## WZn7 (Fm-3m)
r2SCAN results
near-Fermi-level density of states (DOS, window half-width ≈ 0.2 eV): 0.240 states/eV per atom

## HfMnAuRh (F-43m)
OFR2 results
near-Fermi-level density of states (DOS, window half-width ≈ 0.2 eV): 0.651 states/eV per atom
average Fermi velocity: 5.411 10⁵ m/s
electron spin polarization in an energy window around EF: -18.28 %
largest local spin magnetic moment μ_spin: 3.957 Bohr magnetons

## Mn3FeNi2 (P4/mmm)
PBEsol results
remark: doubtful: it relaxed to a cell whose proportions differ from the given one's by over 8%
near-Fermi-level density of states (DOS, window half-width ≈ 0.2 eV): 0.959 states/eV per atom
electron spin polarization in an energy window around EF: 7.36 %
GH: 75.03 GPa
E_Hill: 198.2 GPa
elastic stiffness coefficient c11: 226.8 GPa
elastic stiffness coefficient c12: 175.0 GPa

## MgIr2Sn2 (P-3m1), +1.5% biaxial strain in (11-20), no Poisson relaxation
OFR2 results
near-Fermi-level density of states (DOS, window half-width ≈ 0.2 eV): 0.402 states/eV per atom
E_strained − E_unstrained: 7.250 meV/atom
mean in-plane stress (negative in compression): 4.552 GPa

## Rh2CuSn (Fm-3m), in the unit cell of Rh2CuGe
HSEsol results
near-Fermi-level density of states (DOS, window half-width ≈ 0.2 eV): 0.231 states/eV per atom
average Fermi velocity: 8.927 10⁵ m/s

## TaMoCo6 (P-6m2), in the unit cell of TaMoRh6
r2SCAN results
remark: doubtful
near-Fermi-level density of states (DOS, window half-width ≈ 0.2 eV): 1.256 states/eV per atom
electron spin polarization in an energy window around EF: -26.53 %
largest local spin magnetic moment μ_spin: 1.319 Bohr magnetons

## HfZrMoRh (P4mm)
r2SCAN results
near-Fermi-level density of states (DOS, window half-width ≈ 0.2 eV): 0.776 states/eV per atom
average Fermi velocity: 3.493 10⁵ m/s

## Ag2CdPbTe4 (I-42m)
LDA results
near-Fermi-level density of states (DOS, window half-width ≈ 0.2 eV): 0.282 states/eV per atom